First-principles data

Task: estimate the r2SCAN+D3(BJ)-ATM result for Liᵢ× in SrBi₂O₆ (strontium bismuth oxide) (space group P6₃/mcm, no. 193) (36-atom cell, μ_i = μ_i(pure element)).
Answer: E_form -2.57 eV

Task: estimate the r2SCAN+SOC result for Sc_Pd× in intermetallic Sc₂PdAg (space group Fm-3m, no. 225) (32-atom cell, μ_i = μ_i(pure element)).
Answer: E_form 2.54 eV

Task: estimate the OFR2 result for V_Mo× (site 3 of 3) in intermetallic NbWMo₆ (space group P4/mmm, no. 123) (32-atom cell, μ_i = μ_i(pure element)) (remark: doubtful: it includes the strain energy of another functional's geometry).
Answer: E_form 3.42 eV

Q: What does r2SCAN give for V_Sr× in double perovskite Sr₂CoNbO₆ (space group Fm-3m, no. 225) (40-atom cell, μ_i = μ_i(pure element))?
A: The E_form is 10.92 eV.